Within HSE06, the La₃Pd₂Ag(11-20) surface [R-3c, no. 167] (7.7 Å slab) (remark: doubtful: it includes the strain energy of another functional's geometry) is found to have a γ_surf of 0.78 J/m². the Hf₂V₂C₃(001) surface [C2/m, no. 12] (5.0 Å slab) was studied in r2SCAN (remark: doubtful: it includes the strain energy of another functional's geometry), where its γ_surf equals 2.54 J/m². Within PBEsol, the (11-20) surface of Mg2CdZnSe4 [P3m1] (4.2 Å film) is found to have a γ_surf of 0.34 J/m². Within HSE06, the (110) surface of AuCu3 [Pmmm] (6.4 Å film) (remark: doubtful: it includes the strain energy of another functional's geometry) is found to have a γ_surf of 1.13 J/m². The (110) surface of Sc2PdCu [P4/mmm] (4.6 Å film) was studied in r2SCAN, where its γ_surf equals 1.30 J/m². Within r2SCAN, the Ag₇In₆(10-11) surface [R-3m, no. 166] (4.8 Å slab) is found to have a γ_surf of 0.69 J/m². Within r2SCAN+rVV10, the Ta₄Mn(110) surface [I4/m, no. 87] (5.1 Å slab) is found to have a γ_surf of 3.27 J/m². Within HISS, the (001) surface of YZr2Ga [Cmcm] (8.3 Å film) (remark: doubtful: it includes the strain energy of another functional's geometry) is found to have a γ_surf of 1.45 J/m².